{"compound": "AuScBaTe3", "space_group": "Cmcm, #63", "method": "PET-MAD-S 1.6 (machine-learned potential)", "formation energy per atom [eV per atom]": -1.34}
{"compound": "Nb2Zr2C3", "space_group": "C2/m, #12", "method": "DFT (PBEsol)", "formation energy per atom [eV per atom]": -0.81}
{"compound": "Au6MgCu7", "space_group": "Amm2", "method": "HSE06 hybrid DFT", "remark": "doubtful: it includes the strain energy of another functional's geometry", "formation energy per atom [eV per atom]": -0.09}
{"compound": "AlPd3Cu3La2", "space_group": "P1, #1", "method": "r2SCAN meta-GGA", "formation energy per atom [eV per atom]": -0.53}